First-principles data

Mn2IrRh2PtAl2 (No. 115) by GGA-PBEsol → transverse speed of sound in a polycrystal 2.898 km/s, elastic Debye temperature 404.4 K